Calculated properties

DFT (r2SCAN) gives the (111) facet of awaruite (FeNi3) an E_surf of 2.26 J/m2.

DFT (r2SCAN) gives the (10-11) facet of ordered Zr0.75Ti0.25Fe2 (space group R3m) an E_surf of 2.42 J/m2.

DFT (r2SCAN) predicts that the (11-2) facet of SrBiO3 (space group P21/c) (remark: perhaps lowered by a distortion) has an E_surf of 0.68 J/m2.

r2SCAN+rVV10 predicts that the (0001) surface of LiScSe2 (space group R-3m) has an E_surf of 0.51 J/m2.

DFT (r2SCAN) gives the (001) facet of Ba3In2O5F2 (space group I4/mmm) an E_surf of 0.34 J/m2.

r2SCAN+U predicts that the (101) surface of MnGa2F6 (space group Pnma) has an E_surf of 0.39 J/m2.

DFT (r2SCAN) gives the (110) facet of BaPt5Ge2 (space group Immm) an E_surf of 0.84 J/m2.

DFT (r2SCAN) predicts that the (11-1) facet of monoclinic scandium oxyfluoride (space group P21/c) has an E_surf of 0.91 J/m2.

DFT (r2SCAN) gives the (211) facet of TaCuAl (space group Amm2) an E_surf of 2.49 J/m2.

r2SCAN+rVV10 gives the (001) facet of ordered CdTe0.2S0.8 (space group I-4m2) an E_surf of 0.58 J/m2.

DFT (r2SCAN) gives the (110) surface of YTaN2 (space group Pnma) an E_surf of 1.81 J/m2.

r2SCAN+D4 gives the (100) facet of dimorphite (tetraarsenic trisulfide) an E_surf of 0.14 J/m2.

DFT (r2SCAN) gives the (001) facet of Rh4InAs3 (space group Pm) an E_surf of 1.18 J/m2.

r2SCAN+rVV10 gives the (101) facet of LiMgSbO4 (space group Imma) an E_surf of 1.26 J/m2.

DFT (r2SCAN) predicts that the (110) surface of BaMg2O3 (space group C2/m) has an E_surf of 0.81 J/m2.

DFT (r2SCAN) predicts that the (10-2) facet of Ca2As3 (space group P2/c) has an E_surf of 0.53 J/m2.